formula	system	method	remark	(+2/+1) charge transition level above the a-InGaZnO4 VBM [eV]	(+2/0) charge transition level above the a-InGaZnO4 VBM [eV]
defect complex of Mg_Ga and H near the interface of amorphous SiO2 on amorphous InGaZnO4	2.7 Å from interface 1 on the amorphous InGaZnO4 side	TASK	one site in one model; one charge is only metastable; the glass itself may hold the carrier; involves a charge at which the stack's own anions bond to each other; the same calculation in HSE06 missed its lab check	-0.06	-0.27